First-principles data

orthorhombic AlGe [Pnnm, No. 58] by r2SCAN => density 3.86 g/cm³, cohesive energy 3.69 eV/atom